Calculations on KIr4GaAl2Ge (P4/nmm) with r²SCAN+rVV10 yield a ΔHf of -0.62 eV/atom.
With DFT (r2SCAN), we obtain for LiPr4CuO8 (Cmmm) a ΔHf of -2.94 eV/atom.
Calculations on BiAuSe2 (P2/m) with r²SCAN+rVV10 yield a ΔHf of -0.16 eV/atom.
Calculations on PdPtTi4Sn14O40 (P-1) with r²SCANh yield a ΔHf of -2.00 eV/atom.
Calculations on Ra2PbO4 (I4/mmm) with hybrid DFT (HSE06) yield a ΔHf of -1.89 eV/atom.
Calculations on Hf4AsN4Te (P-3m1) with DFT (r2SCAN) yield a ΔHf of -1.59 eV/atom.
With r²SCAN+U, we obtain for mercury titanate (R-3) a ΔHf of -2.11 eV/atom.
With DFT (r2SCAN), we obtain for Pt2Ga2Si (P-3m1) a ΔHf of -0.51 eV/atom.
With DFT (r2SCAN), we obtain for Rh2Ir2Cu (R-3m) a ΔHf of 0.01 eV/atom.
Calculations on CeHf7O16 (P-1) with DFT (r2SCAN) yield a ΔHf of -3.76 eV/atom.
With r²SCAN+rVV10, we obtain for MgIn4Te4 (R-3m) a ΔHf of -0.46 eV/atom.
With r²SCAN+rVV10, we obtain for Hg4GeS6 (Cc) a ΔHf of -0.27 eV/atom.